Calculated properties

With DFT (PBEsol), we obtain for a single Mo_ad on Mo-substituted Cu(111) (top-layer Mo atomic fraction 0.25) (remark: functionals disagree on its spin; the added element's arrangement is assumed) a shortest adatom–Mo bond length at the global-minimum site of 2.07 Å, a z_ad − z_top(clean) at the lowest-energy site of 1.69 Å, a Bader charge at the preferred adsorption site of 0.31 e and an abs(μ_spin) on the adatom (Hirshfeld, lowest site) of 0.08 μB.
Calculations on a single adsorbed aluminum atom on (110)-oriented molybdenum strained 3% in biaxial tension with r²SCAN+rVV10 yield a nearest Mo neighbor distance in the transition-state geometry of the most favorable hop of 2.54 Å, a Δz from the clean surface's topmost atom, at the saddle point of the hop with the lowest activation energy of 1.97 Å, a q_Bader at the saddle point of the easiest hop of 0.54 e and an adatom local spin magnetic moment, magnitude, by Hirshfeld analysis at the saddle of the minimum-barrier hop of 0.00 μB.